1. the gas-phase dissociation Co(CO)2(NO)(NH3)⁻ → Co(CO)2(NH3)⁻ + NO: ωB97M-V//ωB97X-D3(BJ) (remark: not checked against measurements; the double hybrid and the other functionals disagree; spin-contaminated; the ion is at best metastable) dissociation energy at 0 K 1.96 eV
2. SiO<sub>2</sub> (amorphous, Si:OH = 6:1, model formula Si<sub>36</sub>O<sub>75</sub>H<sub>6</sub>), one NH3 molecule, bottleneck of one cell, d(center–nearest atom) = 0.6 Å in the unperturbed host, guest–host d<sub>min</sub> = 2.01 Å for H···O: rev-vdW-DF2 on r2SCAN+rVV10 geometries (remark: not checked against measurements; the glass is a bond-switching model; what the saddle joins is unconfirmed; the barrier is only a lower bound for its path; a lower path may be missing) barrier to permeation (highest point of the easiest path through the glass, relative to the free gas) 0.53 eV, barrier to diffusion (highest point of the easiest path through the glass, relative to the lowest site) 1.32 eV
3. diamond cubic Si in Fd-3m, #227, (Zn<sub>Si</sub> + Fe<sub>i</sub>) complex, charge 0, spin 2, about Cs symmetry, nucleus: Fe with 1 Zn at 2.41 Å and 9 Si at 2.48 to 2.91 Å, part of the defect and with the most spin: DD-PBE0 on HSE06 geometries (remark: transition-metal guests' couplings missed their lab check; the orbital term is left out, and may be large) isotropic ⁵⁷Fe hyperfine coupling a -9.37 MHz, axial ⁵⁷Fe hyperfine coupling b (A∥ = a + 2b) -1.74 MHz
4. bare Ru(0001), reaction HfCp(NMe2)3 → Hf(C5H5)(NMe2)2* + NMe2* (HfCp(NMe2)3 = (cyclopentadienyl)tris(dimethylamido)hafnium) at a full inhibitor layer of 1-hexyne (bound by BuCCH → C6H9* + ½ H2; 6.3 per nm²), less one molecule per cell,, 1.57 nm² cell: r2SCAN+rVV10 (remark: not checked against measurements; a structure isn't fully relaxed; a surface atom is drawn up, over an unknown barrier; from a constrained structure, not a true saddle) transition-state energy (relative to the separated reactants) 6.32 eV, activation barrier (from the adsorbed state) 6.92 eV, shift of the transition-state energy by the inhibitor (inhibited less uninhibited surface, each at its best site) 8.81 eV
5. gas-phase dissociative ionization e⁻ + SnH3(OMe) → SnH3 + OCH3⁺ (rearranged) + 2 e⁻: PBE0-D3(BJ)//ωB97X-D3(BJ) (remark: not checked against measurements) thermochemical threshold energy at 0 K 10.43 eV
6. amorphous InGaZnO4 of low density (5.24 g/cm³), O atom (bonded to 2 In and 2 Zn; 3.67 Å from the defect) (the higher in shift of 2 such) at interstitial H (charge +1; as a hydroxyl; nearest metals Zn at 2.5 Å, Zn at 2.5 Å, In at 2.8 Å, In at 2.8 Å and Ga at 2.9 Å): r2SCAN (remark: not checked against measurements; a learned potential made the glass; includes a lasting rearrangement of the glass; without the cell's charged background, about 0.2 eV higher per unit of positive charge; with the core hole its sign may differ) initial-state O 1s binding-energy shift (relative to its element's mean in the defect-free film) 0.38 eV, initial-state O 1s binding-energy shift (relative to the same atom without the defect) 0.06 eV
7. a-InGaZnO (In:Ga:Zn = 1:1:4), In atom (bonded to 5 O at 2.10 to 2.26 Å), defect-free, melt-quenched sample 4: r2SCAN with semicore states (remark: such values missed their lab check, which had only other elements; a learned potential made the glass) quadrupole coupling C_Q of ¹¹⁵In -207 MHz
8. hydroxylated α-Al2O3(0001), with 15.3 bridging OH per nm², band of the O-H stretch of OH bonded to two Al (the lower in wavenumber of 2 such; one mode per cell) at the reacting site before the step O-H* + SiMe3Cl → O-SiMe3* + HCl, 1.4 nm² cell: HSE06-D3(BJ) (remark: not checked against measurements) infrared intensity (per cell, field normal to the surface) 10 km/mol
9. CoF(CO) → CoF + CO (gas phase): B2GP-PLYP-D3(BJ)//ωB97X-D3(BJ) (remark: not checked against measurements; a ground state's spin is unsure) bond dissociation energy at 0 K 2.54 eV
10. gas-phase reaction Hf(iPr)(NMe2)3 → HfH(NMe2)3 + propene: ωB97M(2)//PBE0-D3(BJ) (remark: not checked against measurements) activation enthalpy at 298 K (one step) 136.8 kJ/mol
11. gaseous ZnEt(SMe), name: ethyl(methanethiolato)zinc: ωB97M-V//ωB97X-D3(BJ) change in the cation's energy on relaxing from the neutral's geometry -0.16 eV
12. free-standing (110) film of 7 cation layers cut from zinc blende (F-43m) AlN, indexing cell: 4.4 × 4.4 × 4.4 Å, adsorbates: none: r2SCAN+rVV10 (remark: not checked against measurements) spacing between cation layers 1 and 2 (counted from the surface, mean of both faces) 1.304 Å, spacing between cation layers 2 and 3 (counted from the surface, mean of both faces) 1.601 Å, spacing between cation layers 3 and 4 (counted from the surface, mean of both faces) 1.532 Å